DFT results

the surface dissociation step H$_2$(ad) → 2 H(ad) on molybdenum(110) was studied in RPBE//rev-vdW-DF2 (remark: not checked against measurements), where its surface reaction energy ΔE, each adsorbate in its own cell equals -0.95 eV.
The (Mg$_\text{Ga}$–H$_\text{i}$) defect complex in β-gallium oxide (charge +1, spin 1/2, on the Ga site with 6 O at a mean 2.00 Å, about C1 symmetry, nucleus: Ga with 6 O at 1.93 to 2.11 Å, 2.11 Å from the atom with the most spin) was studied in DFT-HSE06, where its ⁶⁹Ga quadrupole coupling constant equals 21.3 MHz, its EFG asymmetry (V$_{xx}$ − V$_{yy}$)/V$_{zz}$ equals 0.18, its site spin magnetisation (Voronoi-cell integration) equals -0.006 electrons, its atomic s spin population ρ$_s$ (PAW sphere) equals -0.002 electrons, its PAW-sphere p spin population of the atom equals -0.005 electrons and its d-orbital spin population in the atom's PAW sphere equals -0.001 electrons.
Within DFT-HSE06, Ni$_\text{i}$ in wurtzite aluminum nitride (P6$_3$mc, #186) (remark: a lower state may be missing; this method missed its lab check on levels) is found to have a photoluminescence linewidth at room temperature for recombination of a valence-band hole with the defect in charge state 0 of 0.67 eV.
Within RPBE//rev-vdW-DF2, Al(C$_2$H$_5$)Cl adsorbed on Al-terminated γ-TiAl(110) (remark: the same calculation in rev-vdW-DF2 missed its lab check) is found to have an E$_f$ (vs. Al(s), CH$_4$(g), HCl(g), H$_2$(g)) of -0.25 eV.
Within PBE0-D3(BJ)//ωB97X-D3(BJ), the EI fragmentation IrCl(CO) + e⁻ → [CO]⁺ + IrCl + 2e⁻ (gas phase) (remark: not checked against measurements) is found to have a 0 K thermochemical threshold energy of 16.81 eV.
The reaction Al* + 3 F* + C2H6(g) → Al vacancy + AlF2(C2H5)(g) + HF(g) at a top Al atom (originally bonded to 4 F and 2 O) on glassy AlOF (in a rebuilt form of the surface, 1.39 nm² cell) was studied in ωB97M-V//r2SCAN+rVV10 (remark: r2SCAN+rVV10 missed its lab check on which materials etch; one site of one small amorphous model), where its ΔE$_{rxn}$ per atom removed (overall reaction) equals 7.19 eV.
Within DFT-PBEsol, wurtzite AlN with Lu on 16.7% of the cation sites ((0001) film at -2% biaxial strain, one quasi-random Al40Lu8N48 cell, single domain) (remark: not checked against measurements) is found to have a C11 of 336 GPa, a C12 of 156 GPa, a C13 of 125 GPa, a C33 of 314 GPa and a C44 of 83 GPa.
Within ωB97X-D3(BJ), the reactant complex of the gas-phase reaction Ru(C2H5)Cp(CO) + cyclo[NHSiH2NHSiH2] → RuH(cyclo[NSiH2NHSiH2])(C2H5)Cp(CO) (singlet; second reactant: a molecular model of a silazane ring of two Si; surface modeled: silicon nitride) is found to have a Ru–Si bond length (additional bond between the reactants) of 2.36 Å, an order of the additional ruthenium-silicon bond between the two reacting species from Mayer analysis of 0.72, a Ru–H bond length (additional bond between the reactants) of 1.60 Å, an order of the additional ruthenium-hydrogen bond between the two reacting species from Mayer analysis of 0.62 and a Hirshfeld charge of the first reactant fragment of 0.17 e.
An In atom (neighbours O at 2.07, 2.11, 2.11, 2.18, 2.40 and 2.44 Å; nearest metal In at 3.12 Å; 4.98 Å from the defect) at an O vacancy holding one H (charge 0; as H on metal; the missing O was bonded to 3 In and 1 Zn; nearest metals Zn at 2.1 Å, In at 2.1 Å, In at 2.2 Å, In at 2.4 Å and In at 3.4 Å) in amorphous In-Zn oxide (In:Zn = 5:1) was studied in DFT-r2SCAN (remark: a learned potential made the glass; it may ionize in a larger cell; this form is never the stable one in HSE06), where its s contribution to the local spin moment in the PAW sphere equals 0.002 electrons, its atomic p spin population (PAW sphere) equals 0.001 electrons and its d-orbital spin population in the atom's PAW sphere equals 0.000 electrons.
Br$_\text{Si}$ in diamond cubic silicon (Fd$\bar{3}$m, #227) (with the pure elements as reservoirs) was studied in DFT-HSE06 (remark: not checked against measurements), where its E$_{form}$ (E$_F$ at midgap) equals 3.09 eV, its most stable charge state with the Fermi level at midgap equals 1 e, its defect formation energy at the valence band maximum (q = +2) equals 2.27 eV, its defect formation energy at the valence band maximum (q = +1) equals 2.52 eV and its defect formation energy at the valence band maximum (q = 0) equals 3.44 eV.
Within ωB97M-V//ωB97X-D3(BJ), gaseous Ti(NEt2) (name: (diethylamido)titanium) (remark: a ground state's spin is unsure; not a one-electron transition, so may not be a spectrum's first strong band) is found to have a Ti 4s weight in the hole orbital created by vertical ionization of 59 %, a Ti 3d weight in the hole orbital created by vertical ionization of 32 %, a weight of the vertical-ionisation hole orbital outside the span of the occupied free-atom shells of 7 % and a r$_{rms}$ (ionized orbital, vertical ionization) of 1.8 Å.
gaseous TiCl(NH3)⁻ (triplet, anion of: amminechlorotitanium) was studied in PBE0-D3(BJ)//ωB97X-D3(BJ) (remark: the singlet is spin-contaminated, so the true gap is probably about twice this), where its electronic energy of the singlet state with respect to the triplet state equals 0.51 eV.